Simulation summary

1. Ce3AlN (space group Pm-3m): DFT-HSE06 N(E) within ~0.2 eV of EF 0.350 states/eV per atom, spin polarisation near the Fermi level 1.91 %, highest spin magnetic moment among all atomic sites 0.954 μB
2. Ta4Mo (space group R-3m): SevenNet-l3i5 (machine-learned potential) frequency of the lowest Γ-point optical mode (negative values denote imaginary frequencies) 95.06 cm^-1
3. NiAl3 (space group C2/m): vdW-DF2 (remark: doubtful: it relaxed to a cell whose proportions differ from the given one's by over 8%) atomic volume 15 Å^3/atom
4. In3AlN3P (space group P3m1): DFT-r2SCAN enthalpy of formation -0.3 eV/atom
5. BaSrCaTeO6 (space group Cm): RS-DDH computed energy gap 6.2 eV
6. NiAgAl2 (space group R3m): PET-OMat-S (machine-learned potential) atomic volume 15 Å^3/atom
7. VIrGa (space group I4mm): DFT-r2SCAN computed energy gap 0.0 eV
8. CdHfN2 (space group R-3m), under biaxial strain of +1.6% in the (0001) plane, other dimensions fixed: WC strain energy per atom 9.920 meV atom⁻¹, average in-plane stress (σxx + σyy)/2 (tensile > 0) 7.594 GPa